Simulation summary

Formula	Case	Method	Remark	Result
amorphous indium gallium oxide with an atomic In:Ga ratio of 3:1	O atom (neighbours In at 2.14 Å (which has 5 O), In at 2.19 Å (6 O), In at 2.28 Å (6 O)), sample 6, generated by quenching, no defect introduced, smeared by 1 eV, energy axis anchored to the peak position measured for ZnO	LAK with a full core hole on r2SCAN geometries	not checked against measurements; a learned potential made the glass	peak cross-section of the O K-edge absorption (1st of 2 peaks) 1.06 Mb; peak cross-section of the O K-edge absorption (2nd of 2 peaks) 1.03 Mb
a-InGaZnO (In:Ga:Zn = 2:1:3)	O atom (neighbours Zn at 1.92 Å (which has 4 O), Zn at 2.02 Å (4 O), In at 2.16 Å (5 O), Zn at 2.16 Å (4 O); 2.25 Å from the defect) at an O vacancy (charge 0; the missing O was bonded to 3 In and 1 Zn; nearest metals In at 1.9 Å, Zn at 2.3 Å, In at 2.4 Å, In at 2.5 Å and Zn at 2.8 Å), 1 eV broadening, energies calibrated against the measured ZnO peak	r2SCAN with a full core hole	not checked against measurements; a learned potential made the glass; it may ionize in a larger cell	peak cross-section of the O K-edge absorption (1st of 3 peaks) 0.85 Mb; peak cross-section of the O K-edge absorption (2nd of 3 peaks) 0.77 Mb; peak cross-section of the O K-edge absorption (3rd of 3 peaks) 0.99 Mb
In₂O₃ with an amorphous structure	O atom (neighbours In at 2.09 Å (which has 5 O), In at 2.18 Å (6 O), In at 2.22 Å (6 O), In at 2.27 Å (6 O)), sample 7, generated by quenching, no defect introduced, smeared by 1 eV, energy axis anchored to the peak position measured for ZnO	r2SCAN with a full core hole	not checked against measurements; a learned potential made the glass	peak cross-section of the O K-edge absorption (1st of 3 peaks) 1.17 Mb; peak cross-section of the O K-edge absorption (2nd of 3 peaks) 0.84 Mb; peak cross-section of the O K-edge absorption (3rd of 3 peaks) 0.87 Mb
low-density non-crystalline InGaZnO₄ (mass density 5.53 g/cm³)	O atom (neighbours Ga at 1.84 Å (which has 4 O), In at 2.07 Å (5 O), In at 2.15 Å (5 O)), sample 6, generated by quenching, no defect introduced, smeared by 1 eV, energy axis anchored to the peak position measured for ZnO	r2SCAN with half a core hole	not checked against measurements; a learned potential made the glass	peak cross-section of the O K-edge absorption (1st of 3 peaks) 0.96 Mb; peak cross-section of the O K-edge absorption (2nd of 3 peaks) 1.07 Mb; peak cross-section of the O K-edge absorption (3rd of 3 peaks) 0.50 Mb
amorphous gallium zinc oxide with an atomic Ga:Zn ratio of 1:1	O atom (neighbours Ga at 1.86 Å (which has 5 O), Zn at 1.93 Å (4 O), Zn at 1.95 Å (5 O); 3.22 Å from the defect) at an O vacancy (charge +2; the missing O was bonded to 1 Ga and 3 Zn; nearest metals Ga at 2.5 Å, Zn at 2.6 Å, Zn at 2.7 Å, Zn at 2.8 Å and Ga at 3.6 Å), 1 eV broadening, energies calibrated against the measured ZnO peak	r2SCAN with a full core hole	not checked against measurements; a learned potential made the glass; includes a lasting rearrangement of the glass	peak cross-section of the O K-edge absorption (1st of 3 peaks) 1.17 Mb; peak cross-section of the O K-edge absorption (2nd of 3 peaks) 0.93 Mb; peak cross-section of the O K-edge absorption (3rd of 3 peaks) 0.46 Mb
a-InGaZnO (In:Ga:Zn = 4:1:1)	O atom (neighbours Zn at 1.93 Å (which has 4 O), In at 2.11 Å (6 O), In at 2.15 Å (5 O), In at 2.53 Å (4 O); 3.1 Å from the defect) at an O vacancy (charge 0; the missing O was bonded to 4 In; nearest metals In at 1.8 Å, In at 2.1 Å, In at 2.2 Å, In at 2.8 Å and In at 3.5 Å), 1 eV broadening, energies calibrated against the measured ZnO peak	r2SCAN with a full core hole	not checked against measurements; a learned potential made the glass; includes a lasting rearrangement of the glass	peak cross-section of the O K-edge absorption (1st of 4 peaks) 0.99 Mb; peak cross-section of the O K-edge absorption (2nd of 4 peaks) 0.71 Mb; peak cross-section of the O K-edge absorption (3rd of 4 peaks) 0.63 Mb; peak cross-section of the O K-edge absorption (4th of 4 peaks) 0.38 Mb
a-InGaZnO (In:Ga:Zn = 2:3:1)	O atom (neighbours Ga at 1.92 Å (which has 4 O), Ga at 1.93 Å (4 O), Zn at 2.22 Å (4 O), Zn at 2.25 Å (4 O); 1.72 Å from the defect) at an O vacancy (charge +2; the missing O was bonded to 2 Ga and 1 Zn; nearest metals Ga at 2.0 Å, Zn at 2.1 Å, Zn at 2.7 Å, Ga at 3.2 Å and Ga at 3.2 Å), 1 eV broadening, energies calibrated against the measured ZnO peak	r2SCAN with half a core hole	not checked against measurements; a learned potential made the glass; includes a lasting rearrangement of the glass	peak cross-section of the O K-edge absorption (1st of 2 peaks) 1.52 Mb; peak cross-section of the O K-edge absorption (2nd of 2 peaks) 1.31 Mb
amorphous indium zinc oxide with an atomic In:Zn ratio of 2:1	O atom (neighbours Zn at 1.93 Å (which has 4 O), Zn at 2.02 Å (4 O), Zn at 2.06 Å (4 O), In at 2.14 Å (5 O)), sample 8, generated by quenching, no defect introduced, smeared by 1 eV, energy axis anchored to the peak position measured for ZnO	r2SCAN with a full core hole	not checked against measurements; a learned potential made the glass	peak cross-section of the O K-edge absorption (1st of 2 peaks) 1.26 Mb; peak cross-section of the O K-edge absorption (2nd of 2 peaks) 0.42 Mb